Computed values

O⁺ fragment ion production via e⁻ + RuOBr3 → RuBr3 + O⁺ + 2e⁻ in the gas phase; ωB97M-V//ωB97X-D3(BJ) (remark: not checked against measurements); thermochemical threshold at 0 K: 17.77 eV
the gas-phase dissociative ionization e⁻ + In(PH3) → In + PH3⁺ + 2 e⁻; CCSD(T)//ωB97X-D3(BJ) (remark: not checked against measurements); thermochemical threshold at 0 K: 9.84 eV
gas-phase dissociative electron attachment e⁻ + NiF(dmap) → NiF + dmap⁻, dmap: 1-dimethylamino-2-propoxo; B2GP-PLYP-D3(BJ)//ωB97X-D3(BJ) (remark: not checked against measurements); thermochemical threshold at 0 K: 2.50 eV
gas-phase dissociative electron attachment e⁻ + nPrCOOH → CH3CH2CH2CO2⁻ + H, parent molecule: butyric acid; PBE0-D3(BJ)//ωB97X-D3(BJ) (remark: not checked against measurements); thermochemical threshold at 0 K: 1.34 eV
gas-phase ion-pair formation e⁻ + TiF4(OMe2) → TiF4⁻ + Me2O⁺ + e⁻; ωB97M-V//ωB97X-D3(BJ) (remark: not checked against measurements); thermochemical threshold at 0 K: 8.61 eV
electron-induced heterolytic cleavage Nb(O)H3 → NbH3⁺ + O⁻ in the gas phase; B2GP-PLYP-D3(BJ)//ωB97X-D3(BJ) (remark: not checked against measurements); thermochemical threshold at 0 K: 14.82 eV
the gas-phase dissociative ionization e⁻ + WF2Cl3 → WFCl3⁺ + F + 2 e⁻; ωB97M-V//ωB97X-D3(BJ) (remark: not checked against measurements); thermochemical threshold at 0 K: 12.83 eV
gas-phase dissociative ionization e⁻ + ZnEt2(py) → ZnEt2⁺ + pyridine + 2 e⁻, py: pyridine; PBE0-D3(BJ)//ωB97X-D3(BJ) (remark: not checked against measurements); thermochemical threshold at 0 K: 8.32 eV